DFT results

Calculations on CsHgPdF5 [Imma] with DFT (r2SCAN) yield an energy above hull (E_hull) of 19 meV per atom, a cohesive energy of the solid of 3.13 eV atom⁻¹, a density of 6.02 g/cc and a DFT+SOC formation energy of -1.918 eV atom⁻¹.